Computed values

Compound & Symmetry & Case & Method & Result \\
\hline
InAu₂Sb & R-3m, #166 & - & HSEsol & lowest optical phonon at the zone centre (negative if imaginary) 79.67 cm⁻¹ \\
Sc2InN3 & I4/mmm & +2.25% biaxial strain in the (001) plane & HSE & calculated band gap 1.67 eV \\
HfZr₂AlC₄ & Pmmm, #47 & - & r²SCAN & energy of formation -0.58 eV/atom \\
Cs2KZrOF5 & I4mm & - & HSE & energy of formation -3.25 eV/atom \\
HfO (hafnium monoxide) & P-62m, #189 & - & BLYP & density of states within about 0.2 eV of the Fermi level 0.031 states/eV per atom \\
Sr₂CdO₃ & Immm, #71 & - & GGA-PBEsol & static permittivity 35.3 \\
In₂AlAs₃ & Cm, #8 & - & GGA-PBEsol & energy of formation -0.05 eV/atom \\
Rh₂AgGe & P4/mmm, #123 & - & r²SCAN+rVV10 & volume 14.4 Å³/atom \\